compound  symmetry  method  surface energy [J/m²]
monoclinic Mn3RhPd2(101) surface  C2/m  r2SCAN  1.8
hexagonal CsCu3Se3(20-23) surface  P63/mcm  r²SCAN+rVV10  0.2